DFT results

Al6C3N2 in R-3m, Ti substituting for Al (next to 1 N), 1 in 24 by r2SCAN -> substitution energy 0.2 eV
Ga3AlP3As in Pm, neutral antisite Ga on the P sublattice (next to 2 Al and 2 Ga), supercell size: 32 atoms, reference: pure elements by r2SCAN -> formation energy 3.4 eV
Cd3ZnSe3Te in Cm, (010) face, thickness t = 4.3 Å by r2SCAN+rVV10 (remark: doubtful: it includes the strain energy of another functional's geometry) -> surface energy 0.3 J/m²
CdO in P63mc, neutral Cd interstitial, 32-atom cell, O-rich by r2SCAN -> formation energy 4.2 eV
HfTiInAl in P4mm by r2SCAN+D3(BJ)-ATM -> density of states within about 0.4 eV of the Fermi level 0.689 states/eV per atom
Pd4Ga3Ge in R3 by optB86b-vdW -> density of states within about 0.4 eV of the Fermi level 0.242 states/eV per atom
Mg3Ni4P4 in C2/m, neutral antisite Ni on the Mg sublattice (6-fold site), supercell size: 33 atoms, reference: pure elements by PET-OMat-S (machine-learned potential) -> formation energy 1.1 eV
CaAg2GeF8 in Cmmm, (010) face, thickness t = 3.8 Å by HISS -> electron affinity 3.2 eV
Ta2Pd in Fmmm, (110) face, thickness t = 13.8 Å by optB88-vdW (remark: doubtful: it includes the strain energy of another functional's geometry) -> surface energy 2.6 J/m²
InAlCl6, Se atom occupying a Cl lattice site in a sheet, 1 out of 24 by r2SCAN (remark: doubtful) -> calculated widest gap near the Fermi level 2.343 eV
LaRuIrGa2 in I-4m2, (100) face, thickness t = 6.5 Å by vdW-DF-cx -> work function 3.8 eV
rock-salt PuSb, (001) face, thickness t = 6.2 Å by r2SCAN -> surface energy 0.5 J/m²
BeCd2SeTe2 in I-4m2, (100) face, thickness t = 10.6 Å by PBEsol -> electron affinity 3.8 eV
SbSe in C2/m, neutral Se self-interstitial, simulation box of 36 atoms by rev-vdW-DF2 -> density of states within about 0.4 eV of the Fermi level 0.215 states/eV per atom
ScAsTe in Pnma, (010) surface, 9.7 Å film by r2SCAN -> work function 4.7 eV
HfZr2C3 in I4/mmm, B substituting for C (next to 4 Hf and 2 Zr), 1 in 15 by r2SCAN -> substitution energy 1.4 eV